{"formula": "Ba4AsBrCl4", "sg": "Cm", "xc": "HSE06", "mean nearest-neighbour (NN) distance of bromine for a coordination number of 4 [Å]": 3.305, "mean nearest-neighbour (NN) distance of chlorine for a coordination number of 4 [Å]": 3.212}
{"formula": "ordered AgBr₀.₅Cl₀.₅", "sg": "Cmmm, orthorhombic", "xc": "PBEsol", "mean nearest-neighbour (NN) distance of bromine for a coordination number of 4 [Å]": 2.660}